Calculated properties

Q: What does r2SCAN+rVV10 give for tetragonal FePt (001) on cubic Cu₃TaSe₄ (110) (remark: this method failed a lab check: work of separation)?
A: The work of separation is 1.95 J/m².